formula	system	theory	remark	reaction energy of the ligand's uptake [eV]
6-fold site of α-AlF3(01-12)	reaction Al* + F* + Hacnac(g) → Al(acnac)* + HF(g) (acnac = 4-iminopent-2-en-2-olate) at a top Al atom (originally bonded to 6 F), 1.92 nm² cell	rev-vdW-DF2//r2SCAN+rVV10	not checked against measurements	-0.81
fluorinated (-111) facet of m-ZrO2 carrying 18.0 F per square nanometre	reaction Zr(CH3COO)2* + F* + CH3COOH(g) → Zr(CH3COO)3* + HF(g) at a top Zr atom (originally bonded to 6 F; already out on the surface, 6.4 Å from its lattice site), in a rebuilt form of the surface, 1.33 nm² cell	ωB97M-V//r2SCAN+rVV10	not checked against measurements; includes a rearrangement of the surface; the surface has many rebuilt forms, and lower ones may exist; the surface is metastable, as it has a lower form	-0.60